Q: What does r2SCAN+rVV10 give for the initially clean β-Si$_{3}$N$_{4}$(10-10) surface after adsorption of 6.8 HBr molecules per nm² (cell area 1.32 nm²) (remark: a rebuilt layer, which a real surface needn't reach; from a provisional projection)?
A: The mean Br-Si ICOHP for added Br bonded to 1 Si is -6.41 eV and the average Br–Si ICOBI of added Br atoms coordinated to 1 Si is 0.86.